{"formula": "orthorhombic Pb2PdF6", "sg": "Cmce, no. 64", "xc": "r²SCAN", "net spin moment [μ_B/atom]": 0.00}
{"formula": "B2 KCl", "sg": "Pm-3m", "xc": "r²SCAN", "net spin moment [μ_B/atom]": 0.00}
{"formula": "Ba2NiRuO6", "sg": "C2/m", "xc": "r2SCAN+U", "net spin moment [μ_B/atom]": 0.00}
{"formula": "monoclinic Tb4N2Se3", "sg": "C2/m, no. 12", "xc": "PBE", "remark": "4f moments left out", "net spin moment [μ_B/atom]": 0.00}
{"formula": "rhombohedral Sr2Ni3O6", "sg": "R-3c, no. 167", "xc": "r2SCAN+U", "remark": "the magnetic order is undecided", "net spin moment [μ_B/atom]": 0.00}
{"formula": "NiPd3", "sg": "R-3m", "xc": "r²SCAN", "net spin moment [μ_B/atom]": 0.47}
{"formula": "monoclinic MnWCl5", "sg": "P2, no. 3", "xc": "r2SCAN+U", "net spin moment [μ_B/atom]": 0.00}
{"formula": "tetragonal ErFe2Si2", "sg": "I4/mmm, no. 139", "xc": "PBE", "remark": "4f moments left out", "net spin moment [μ_B/atom]": 0.00}
{"formula": "monoclinic LiAgPdI6", "sg": "C2, no. 5", "xc": "r2SCAN+rVV10", "net spin moment [μ_B/atom]": 0.00}
{"formula": "hexagonal Zr3OsPt2Sn3", "sg": "P-62m, no. 189", "xc": "PBE", "net spin moment [μ_B/atom]": 0.00}
{"formula": "monoclinic CrSiO3(OH)", "sg": "Pm, no. 6", "xc": "r2SCAN+U", "net spin moment [μ_B/atom]": 0.00}
{"formula": "tetragonal LaCu2Pd4O8", "sg": "I4/mmm, no. 139", "xc": "r²SCAN", "remark": "the magnetic order is undecided", "net spin moment [μ_B/atom]": 0.07}
{"formula": "rosiaite-type SrSb2O6", "xc": "r2SCAN+U", "net spin moment [μ_B/atom]": 0.00}
{"formula": "layered antiperovskite Na4OI2", "xc": "r2SCAN+rVV10", "net spin moment [μ_B/atom]": 0.00}
{"formula": "orthorhombic K2PtAs2", "sg": "Cmcm, no. 63", "xc": "PBE", "net spin moment [μ_B/atom]": 0.00}
{"formula": "orthorhombic Cr3O4", "sg": "Immm, no. 71", "xc": "r2SCAN+U", "net spin moment [μ_B/atom]": 0.00}